Computed values

interstitial C near the SiO2/4H-SiC interfaces on both polar faces (model 3), interface 2 of SiO2 on C-face 4H-SiC (000-1), 5.4 Å into the 4H-SiC, coordinated by 1 C and 2 Si in charge state +2 and by 4 Si in charge state -2
functional: r²SCAN
remark: one site in one model; the same calculation in HSE06 missed its lab check
effective correlation energy U for defect charge q = +1: 0.69 eV
effective correlation energy U for defect charge q = 0: 1.23 eV